DFT results

With GGA-PBEsol, we obtain for a slab cut parallel to the (100) plane of Mn-Pd-Ga compound MnPd2Ga (approximately 8 Å in thickness, {110}-oriented in the parent tetragonal frame, cadmium in place of the outermost gallium) a work function of 4.36 eV.
With HSE03+SOC, we obtain for the Sc-Ta-Co-Bi compound ScTaCo2Bi2 (#31) a calculated smallest direct gap of 0.975 eV.
Calculations on a neutral Rh-on-Au antisite (5-fold site) in La2RhAu3Zn4 (P-4m2) (30-atom cell, from the pure elements) with MACE-MPA-0 (machine-learned potential) (remark: doubtful: it relaxed to a cell whose proportions differ from the given one's by over 8%) yield a defect formation energy of 0.07 eV.
Calculations on a neutral B interstitial in RhZn15 (P312) (48-atom cell) with GGA-PBEsol yield a density of states within about 0.4 eV of the Fermi level of 0.222 states/eV per atom.